First-principles data

r2SCAN+rVV10 predicts that C14H14Cl2N2O4Zn [C2/c, No. 15] has a CB effective mass m_e* at 15° from the a* direction of 0.80 m_0, an electron effective mass along b of 1.5 m_0 and an electron effective mass along a direction 15° from [001] of 26 m_0.